Simulation summary

crystal; case; functional; remark; result
thermal AB-cycle ALD of RhAl (A = Rh(CH2CHCH2)(CO)2, B = AlH(CH3)2) on Al/Rh-terminated RhAl(110); doses: 10 Pa for 2 s then 100 Pa for 10 s, with 5 s purges; a mean-field microkinetic model on RPBE//rev-vdW-DF2 (worse than guessing on published processes); "this model missed its lab check; the model has no sink for the precursor's carbon, so any that stays limits growth; no growth of RhAl, with solid C favoured; that may be false, as this functional puts deposition too far uphill; not yet steady"; "net growth per cycle (GPC) of Al at 300 °C 0.014 atoms/nm²; net growth per cycle (GPC) of Rh at 300 °C 0.00 atoms/nm²"
thermal ALD, film: Al3Ta, starting surface: Al3Ta(110), Al-terminated, pulse sequence: Ta(CH3)3Cl2, AlI3, H2; doses: 10 Pa for 2 s then 100 Pa for 10 s then 100 Pa for 10 s, with 5 s purges; a mean-field microkinetic model on RPBE//rev-vdW-DF2 (worse than guessing on published processes); "this model missed its lab check; growth from the precursor alone may be false; the model has no sink for the precursor's carbon, so any that stays limits growth; saturation is unsure, as dense layers rebuild the surface; no growth of Al3Ta; that may be false, as this functional puts deposition too far uphill"; "net growth per cycle (GPC) of Al at 100 °C 0.00 atoms/nm²; net growth per cycle (GPC) of Ta at 100 °C 0.00 atoms/nm²; net growth per cycle (GPC) of Al at 400 °C -0.059 atoms/nm²; net growth per cycle (GPC) of Ta at 400 °C -0.018 atoms/nm²"
thermal ALD of RuAl on Al-terminated RuAl(100) from Ru(EtCp)2, then Al(C2H5)3; doses: 10 Pa for 2 s then 100 Pa for 10 s, with 5 s purges; a mean-field microkinetic model on rev-vdW-DF2 (worse than guessing on published processes); "this model missed its lab check; depends on steps whose barriers are unknown; the model has no sink for the precursor's carbon, so any that stays limits growth; no growth of RuAl; that may be false, as this functional puts deposition too far uphill; not yet steady"; "net growth per cycle (GPC) of Al at 100 °C 0.095 atoms/nm²; net growth per cycle (GPC) of Ru at 100 °C 0.00 atoms/nm²"
CoAl thermal ALD recipe (dose 1: Co(Me-amd)2, dose 2: Al(CH3)3, dose 3: H2, substrate: Al/Co-terminated CoAl(110)); doses: 10 Pa for 2 s then 100 Pa for 10 s then 100 Pa for 10 s, with 5 s purges, Me-amd: N,N'-dimethylacetamidinate; a mean-field microkinetic model on optB88-vdW//rev-vdW-DF2 (worse than guessing on published processes); "this model missed its lab check; the model has no sink for the precursor's carbon, so any that stays limits growth; self-limited growth, off the film's composition, with solid AlN favoured; not yet steady"; "net growth per cycle (GPC) of Al at 100 °C 0.00 atoms/nm²; net growth per cycle (GPC) of Co at 100 °C 0.26 atoms/nm²"
IrAl film grown by thermal ALD from successive Ir(CH2CHCH2)3, AlCl3 and H2 exposures, in that order, on Al/Ir-terminated IrAl(110); doses: 10 Pa for 2 s then 100 Pa for 10 s then 100 Pa for 10 s, with 5 s purges; a mean-field microkinetic model on optB88-vdW//rev-vdW-DF2 (worse than guessing on published processes); "this model missed its lab check; the model has no sink for the precursor's carbon, so any that stays limits growth; no growth of IrAl; that may be false, as this functional puts deposition too far uphill"; "net growth per cycle (GPC) of Al at 100 °C 0.00 atoms/nm²; net growth per cycle (GPC) of Ir at 100 °C 0.00 atoms/nm²"
NiAl growth by thermal ALD (Ni(C5H5)(NO) → Al(CH3)3) on NiAl(110) with Al/Ni termination; doses: 10 Pa for 2 s then 100 Pa for 10 s, with 5 s purges; a mean-field microkinetic model on RPBE//rev-vdW-DF2 (worse than guessing on published processes); "this model missed its lab check; the model has no sink for the precursor's carbon, so any that stays limits growth; no growth of NiAl, with solid C favoured; that may be false, as this functional puts deposition too far uphill"; "net growth per cycle (GPC) of Al at 100 °C 0.00 atoms/nm²; net growth per cycle (GPC) of Ni at 100 °C 0.00 atoms/nm²; net growth per cycle (GPC) of Al at 200 °C 0.00 atoms/nm²; net growth per cycle (GPC) of Ni at 200 °C 0.00 atoms/nm²"
thermal ALD of Al3Ti on Al-terminated Al3Ti(110) from Ti(CH3)Cl3, then AlI3, then H2; doses: 10 Pa for 2 s then 100 Pa for 10 s then 100 Pa for 10 s, with 5 s purges; a mean-field microkinetic model on rev-vdW-DF2 (worse than guessing on published processes); "this model missed its lab check; the model has no sink for the precursor's carbon, so any that stays limits growth; saturation is unsure, as dense layers rebuild the surface; etching, with solid TiC favoured; that may be false, as this functional puts deposition too far uphill"; "net growth per cycle (GPC) of Al at 300 °C -1.3 atoms/nm²; net growth per cycle (GPC) of Ti at 300 °C -0.43 atoms/nm²"
thermal ALD of CuAl2 on Al-terminated θ-CuAl2(001) from [Cu(iPr-amd)]2, then Al(CH3)3, then H2; doses: 10 Pa for 2 s then 100 Pa for 10 s then 100 Pa for 10 s, with 5 s purges, iPr-amd: N,N'-diisopropylacetamidinate; a mean-field microkinetic model on r²SCAN+rVV10//rev-vdW-DF2 (worse than guessing on published processes); "this model missed its lab check; the precursor already loosens a ligand as it lands; the model has no sink for the precursor's carbon, so any that stays limits growth; saturation is unsure, as dense layers rebuild the surface; no growth of CuAl2, with solid C favoured; that may be false, as this functional puts deposition too far uphill"; "net growth per cycle (GPC) of Al at 200 °C 0.00 atoms/nm²; net growth per cycle (GPC) of Cu at 200 °C 0.00 atoms/nm²"